First-principles data

N on O's site near the interface of amorphous HfO2 on amorphous SiO2, 0.7 Å into the amorphous HfO2 from interface 1, at a site bonded to 1 Hf + 1 Si; HISS (remark: one site in one model; one charge is only metastable; the glass itself may hold the carrier; not converged with the cell's size; the same calculation in HSE06 missed its lab check); ε(+3/+2) − E_VBM, a-HfO2: -0.18 eV